crystal	space group	theory	result
Ca8PtSn2	C2/m	r2SCAN meta-GGA	Bader partial charge averaged over Ca sites 1.20 e; Bader partial charge averaged over Pt sites -4.01 e; Bader partial charge averaged over Sn sites -2.79 e
NbCoRu2	Amm2	r2SCAN meta-GGA	Bader partial charge averaged over Nb sites 1.26 e; Bader partial charge averaged over Co sites -0.17 e; Bader partial charge averaged over Ru sites -0.54 e
Ni1 S1 Zr3	Pnma	r2SCAN meta-GGA	Bader partial charge averaged over Zr sites 1.16 e; Bader partial charge averaged over Ni sites -1.85 e; Bader partial charge averaged over S sites -1.65 e
Ga1 Na1 O8 S2	C2/m	r2SCAN meta-GGA	Bader partial charge averaged over Na sites 0.92 e; Bader partial charge averaged over Ga sites 2.15 e; Bader partial charge averaged over S sites 4.11 e; Bader partial charge averaged over O sites -1.41 e
Ge4 Pt3 Ru1 Y2	P4̄m2	r2SCAN meta-GGA	Bader partial charge averaged over Y sites 1.83 e; Bader partial charge averaged over Ru sites -0.49 e; Bader partial charge averaged over Pt sites -1.35 e; Bader partial charge averaged over Ge sites 0.22 e
Co2Ni3	R-3m	r2SCAN meta-GGA	Bader partial charge averaged over Co sites 0.11 e; Bader partial charge averaged over Ni sites -0.07 e
Ag6 F12 Ir1	R3̄	r2SCAN meta-GGA	Bader partial charge averaged over Ag sites 0.98 e; Bader partial charge averaged over Ir sites 2.13 e; Bader partial charge averaged over F sites -0.67 e
Rb3CaMn2Br9	P-3m1	r2SCAN+U+rVV10	Bader partial charge averaged over Rb sites 0.88 e; Bader partial charge averaged over Ca sites 1.54 e; Bader partial charge averaged over Mn sites 1.38 e; Bader partial charge averaged over Br sites -0.77 e